Simulation summary

Compound & Case & Functional & Remark & F 1s core-level shift with respect to N-bound F in gaseous NF$_3$ [eV] \\
\hline
OH-terminated amorphous SiO$_2$ (4.1 OH nm⁻²) & F atom (in FN; bonded to N; accepting an H bond from O) of reacted NF3 (split into FNO (with O from the slab, with no bond to the surface) and 2 × F (on Si)), areal coverage of 0.69 per square nanometer & HSE06 ΔSCF on r2SCAN+rVV10 geometries & not checked against measurements; one small patch, and a learned potential made the glass; the surface is metastable, as it has a lower form; other products may be lower; less sure, as electrons probably drifted into a level that the hole pulls down & -4.31 \\